Calculated properties

| compound | space group | functional | mean nearest-neighbour (NN) distance of chromium for a coordination number of 8 [Å] |
|---|---|---|---|
| V$_{3}$Cr$_{4}$W$_{5}$ | Imm2 | r2SCAN | 2.608 |